According to r2SCAN, an O atom (bonded to 2 In and 2 Zn; 3.58 Å from the defect) at an O vacancy holding one H (charge -1; as H on metal; the missing O was bonded to 1 Ga and 2 Zn; nearest metals Ga at 1.8 Å, Zn at 2.0 Å, Zn at 2.7 Å, Ga at 3.0 Å and Ga at 3.3 Å) in amorphous InGaZnO4 (cooled at 3 K/ps) (remark: such values missed their lab check; a learned potential made the glass; metals trap two of the electrons, and in HSE06 such forms are almost never as stable as charge +1; includes a lasting rearrangement of the glass; the sign means little, as η is near 1) has a quadrupole coupling C_Q of ¹⁷O of 2.74 MHz and a field-gradient asymmetry η of 0.97.